First-principles data

reaction of H2SO4 with Ga(OH)2(H2O)–OGa(OH)2(H2O) (model compound for Ga2O3) that cleaves the Ga–O linkage in aqueous solution, via initial addition of the incoming ligand to the metal, 1 M etchant as a preformed complex, 3 added explicit waters / ωB97M-V/SMD//B3LYP-D4 (remark: this method missed its lab check; includes the metal's uptake of water; the metal may hold too few waters; forms with a further bridge, which can be much lower, were left out) / Gibbs free energy of the reactant complex relative to the separated reactants at 25 °C: -38.9 kJ mol⁻¹ / ΔG‡(TS1) vs. separated reactants (Ga–O formation, 25 °C): -21.2 kJ mol⁻¹ / ΔG of the intermediate vs. separated reactants (bond intact, new ligand other than H2O on the metal, 25 °C): -71.3 kJ mol⁻¹ / Gibbs free energy of TS2 (Ga–O bond cleavage) relative to the separated reactants at 25 °C: -14.6 kJ mol⁻¹ / ΔGPC relative to isolated reactants (T = 25 °C): -43.4 kJ mol⁻¹
Ge-Si bond breaking by OH⁻(aq) in SiGe modeled as a GeH(GeH3)2-SiH3 cluster, direct reaction in 1 M etchant without forming an adduct, 3 extra explicit solvent waters / LC-ωPBE-D3(BJ)/SMD//B3LYP-D4 (remark: this method missed its lab check) / Gibbs free energy of the reactant complex relative to the separated reactants at 25 °C: 32.7 kJ mol⁻¹ / Gibbs free energy change from the separated reactants to the bond-cleaved intermediate bearing a new group on the central atom at 25 °C: 128.0 kJ mol⁻¹ / Gibbs free energy of the second transition state (H transfer) relative to the separated reactants at 25 °C: 136.3 kJ mol⁻¹ / ΔGPC relative to isolated reactants (T = 25 °C): 35.0 kJ mol⁻¹
water-mediated B–F bond cleavage in aqueous [BF3–F]⁻, adduct-free direct route in pure H₂O, 3 explicit waters in addition to the reactants / DLPNO-CCSD(T)/CBS//B3LYP-D4 plus ωB97M-V/SMD solvation (remark: this method missed its lab check) / Gibbs free energy of the reactant complex relative to the separated reactants at 25 °C: 20.1 kJ mol⁻¹ / activation free energy with respect to the isolated reactants at 25 °C (B–O formation with B–F scission): 136.4 kJ mol⁻¹ / ΔGPC relative to isolated reactants (T = 25 °C): 46.4 kJ mol⁻¹
reaction of H3PO4 with Ga(OH)2(H2O)–AsH2 (model compound for GaAs) that cleaves the Ga–As linkage in aqueous solution, with 4 extra explicit water molecules and 1 M etchant, route where the new group first attaches to the metal / PBE0-D3(BJ)/SMD//B3LYP-D4 (remark: this method missed its lab check; includes the metal's uptake of water; the metal may hold too few waters) / Gibbs free energy of the reactant complex relative to the separated reactants at 25 °C: -30.9 kJ mol⁻¹ / ΔG‡(TS1) vs. separated reactants (Ga–O formation, 25 °C): 7.4 kJ mol⁻¹ / G_rel of the 1st intermediate (intact bond, new metal-bound group other than H2O, T = 25 °C, referenced to separated reactants): -45.0 kJ mol⁻¹ / Gibbs energy ΔG at 25 °C of transition state 2 (2 hydrogen transfers) referenced to infinitely separated reactants: 25.6 kJ mol⁻¹ / second-intermediate free energy referenced to the free reactants (bond not yet broken, entering group other than water bonded to the metal, 25 °C): -11.5 kJ mol⁻¹ / G(TS3, Ga-As breaking) − ΣG(isolated reactants) at 25 °C: 0.9 kJ mol⁻¹